{"compound": "TiTa3O6(10-11)", "space_group": "R-3, #148", "system": "outermost layer O, subsurface O and Ta, from the bulk band edges", "method": "HSE06", "E_vac − E_VBM [eV]": 4.74}
{"compound": "LiB13C2(011)", "space_group": "Imma, #74", "system": "outermost layer Li, subsurface 2 B, from the bulk band edges", "method": "HSE06", "E_vac − E_VBM [eV]": 4.98}